## orthorhombic H4Mg2Ru (Cmcm)
GW (G0W0 from r2SCAN) results
calculated VBM–CBM gap: 2.03 eV

## MgGeTeO6 (P42nm)
G0W0 with spin-orbit coupling results
calculated VBM–CBM gap: 3.87 eV

## cubic InLiPtZr (F-43m), temperature: 600, bands: hse06, carriers: holes, doping: 19
AMSET without the carriers' screening of phonons (r2SCAN's bands fitted to HSE06's, with spin-orbit coupling) results
p-type Seebeck coefficient S (10¹⁹ cm⁻³, 600 K, AMSET): 591 uV/K
(S²σ)_max for hole doping (AMSET, T = 600 K): 83.7 μW/(cm K²)
(S²σ)_max for hole doping along the highest-PF axis (AMSET, T = 600 K): 83.7 μW/(cm K²)
AMSET peak σS² along the most favorable axis divided by σS² along the least favorable axis at equal p-type doping and 600 K: 1.0
dimensionless figure of merit at 600 K, optimized over hole concentration, for an assumed phonon thermal conductivity: 2.25

## InO (R-3m)
PBEsol results
theoretical density: 7.12 g cm⁻³
formation energy ΔEcp relative to the most competing phases: 98 meV per atom
N(EF): 0.07 per eV per atom

## trigonal Al2Ge2Pm (P-3m1)
PBEsol results
remark: 4f moments left out
total magnetic moment per atom: 0.00 μ_B/atom

## rock-salt RaSe (Fm-3m)
r²SCAN results
bulk modulus B: 36 GPa

## monoclinic copper pyrovanadate (P2_1/c)
r2SCAN+U results
total magnetic moment per atom: 0.00 μ_B/atom

## cubic ScTc2Zr (Fm-3m)
PBEsol results
calculated VBM–CBM gap: 0.00 eV

## BaSnS3 (Pnma)
r²SCAN results
volume: 24.9 A^3/atom

## Zr2O (P-31m), spin-orbit: if heavy
r²SCAN results
electrical resistivity of a square nanowire 8 nm wide at room temperature (r2SCAN, with any SOC correction): 40.6 μΩ·cm

## rock-salt ScSe (Fm-3m)
anisotropic Eliashberg theory in PBEsol results
critical temperature within the anisotropic Migdal–Eliashberg formalism: 7.9 K

## (0001)-oriented rhombohedral BiGeTe3 surface (R-3)
r²SCAN results
surface energy per unit area: 0.04 J/m^2

## Ag3Pb2Si3P6 (I-43m)
r2SCAN with the gap of HSE06, with independent particles results
imaginary refractive index k of the film at 365 nm: 2.69
index of refraction of the film at 365 nm: 3.93

## monoclinic HfLuMgO6Sc (P2_1)
r²SCAN results
volume: 11.5 A^3/atom

## (100)-oriented tetragonal Ga2Mg6N surface (P4/mmm)
r²SCAN results
remark: perhaps lowered by a distortion
surface energy per unit area: 0.98 J/m^2

## rhombohedral N4Nb2ScZr (R-3m)
r²SCAN results
E_f: -1.64 eV atom⁻¹

## tetragonal AuGaSb4Si2 (I-4)
r²SCAN results
volume: 28.3 A^3/atom

## rhombohedral Ag7Au6Co7O26Rh6 (R-3), temperature: 300, grain: 50
Boltzmann equation in r2SCAN+U results
orientation-averaged phonon thermal conductivity at room temperature from r²SCAN+U Boltzmann transport calculations: 20.05 W/m·K
smallest principal value of the lattice thermal conductivity tensor at room temperature from the Boltzmann transport equation with r²SCAN+U: 16.85 W/m·K
ratio of maximum to minimum directional lattice thermal conductivity at room temperature from the Boltzmann transport equation with r2SCAN+U: 1.28
average frequency-normalised phonon broadening at room temperature from r2SCAN+U Boltzmann transport calculations: 0.47 %
mean phonon thermal conductivity κph at room temperature and 50 nm grain size calculated using r2SCAN with a Hubbard U correction: 8.8 W/m·K

## orthorhombic Co3MgNb2Sb3 (Imm2)
r²SCAN results
theoretical density: 7.95 g cm⁻³
formation energy ΔEcp relative to the most competing phases: -39 meV per atom
crystal binding energy relative to isolated atoms: 4.42 eV atom⁻¹

## (001)-oriented monoclinic Li2MgNb4O8 surface (P2/m)
r²SCAN results
surface energy per unit area: 1.13 J/m^2

## monoclinic GaPS2Se2 (C2)
r2SCAN, static, by perturbation theory results
maximum co-polarised NLO coefficient d in the static limit: 38.77 pm/V
powder-averaged static SHG coefficient: 28.00 pm/V

## orthorhombic O5SrTi2 (Cmcm)
r²SCAN results
total magnetic moment per atom: 0.00 μ_B/atom

## cubic Pt4Sb3Sc4Te (P-43m)
r²SCAN results
shear modulus G: 43 GPa
elastic modulus: 114 GPa

## BiSb3Te6 (C2/m)
r2SCAN+rVV10 results
r2SCAN Boltzmann-transport lattice thermal conductivity κl along the best-conducting direction at room temperature: 1.56 W/m·K